B1WC gives Pb3GeSn2S2Se4 (Amm2) (remark: doubtful: it includes the strain energy of another functional's geometry) a ΔE_mix vs. I4mm Pb2SnSSe2 and I4mm Ge2SnSSe2 of -1.593 meV/atom. B1WC predicts that PbGe3Sn2S2Se4 (Amm2) (remark: doubtful: it includes the strain energy of another functional's geometry) has a ΔE_mix vs. I4mm Pb2SnSSe2 and I4mm Ge2SnSSe2 of 2.490 meV/atom.